Computed values

S at the 52.2° Σ75 (3 -4 0)/(2 -11 10) asymmetric GB in bcc Mo, most stable arrangement found, 2.69 solute atoms per nm²
functional: RPBE
remark: not checked against measurements
segregation energy per solute, mean, from its most favourable site in bulk Mo (negative if bound): -2.63 eV